First-principles data

## Nb2C (space group P-3m1), (11-20) surface, 7.8 Å film
DFT (PBE) results
D(E) averaged from about 0.2 eV below to about 0.2 eV above EF: 0.616 states/eV per atom

## GeP (space group C2/m), sheet, 3 layers
HSE06@PBE results
electron affinity: 3.96 eV

## ScInN2 (space group Pmmn)
DFT-LDA results
bulk modulus B: 208 GPa

## RuIr (space group P4/mmm), (110) surface, film 11.4 angstroms in thickness
DFT (PBE) results
work function: 5.25 eV

## NbMoCN (space group P6_3mc)
PET-MAD-S 1.6 (machine-learned potential) results
average volume per atom: 10.8 Å3/atom

## MgCuZnO3 (space group P3m1), (11-20) surface, film 8.0 angstroms in thickness
PET-OMat-S (machine-learned potential) results
surface energy: 0.90 J/m²

## perovskite KNiF3 (space group Pm-3m)
r2SCAN0 results
maximum atom-resolved spin moment: 1.848 μB
experiment: ordered moment 1.9 μB (perovskite, for Ni, neutron diffraction)

## SnSi7 (space group P3m1), V_{Si}[0] center (site 3 of 7), supercell size: 32 atoms, chemical potential limit: Si-rich
SevenNet-0 (machine-learned potential) results
energy of formation: 2.39 eV

## fcc Cu, (001) surface, film 19.6 angstroms in thickness
r2SCAN meta-GGA results
work function: 4.54 eV
experiment: work function 4.59 eV (fcc, single crystal, (001) face)

## ZnHgTe2 (space group R3m), (11-20) surface, film 9.1 angstroms in thickness
DFT (PBE) results
calculated minimum vertical band gap: 1.028 eV

## stibiocolumbite (SbNbO4), Sn_{Sb} center, 25% Sn-doped
HSE06@PBE results
calculated maximum bandgap in the neighbourhood of the Fermi energy: 1.708 eV
calculated energy gap between occupied and unoccupied states: 1.026 eV
total spin moment ms of the cell: 1 μB
maximum atom-resolved spin moment: 0.257 μB
experiment: undoped SbNbO4 (Pna21): band gap 3.1 eV (powder)

## Ti4Ni4GeSi3 (space group Pm), Ag substituting for Ni (site 1 of 4), 25% Ag
DFT (PBEsol) results
remark: doubtful: the average over energy may be far from the value at the Fermi level itself, and can even change the other way
D(E) averaged from about 0.4 eV below to about 0.4 eV above EF: 0.572 states/eV per atom